DFT results

Cd2BeS2Te [P3m1] by PET-OMAD-S (machine-learned potential) → formation energy per atom -0.43 eV per atom
Mg3Pt2Ag [P4/mmm, No. 123] by SevenNet-l3i5 (machine-learned potential) → formation energy per atom -0.67 eV per atom
ordered Sb2Se0.5Te2.5 [C2/m, No. 12] by PET-OMat-S (machine-learned potential) → formation energy per atom -0.10 eV per atom
LaPd4Zn2 [I4/mmm, No. 139] by PET-OMat-S (machine-learned potential) → formation energy per atom -0.65 eV per atom
Pb3ZnSe4 [I-42m] by WC (remark: doubtful: it includes the strain energy of another functional's geometry) → formation energy per atom -0.32 eV per atom
Ca2OPo [P4/nmm] by PBEsol → formation energy per atom -2.20 eV per atom
As2TeSeCl2 [P-1] by optB88-vdW → formation energy per atom -0.46 eV per atom
NaMg3ZnPAs2 [Pmm2, No. 25] by PBEsol → formation energy per atom -0.46 eV per atom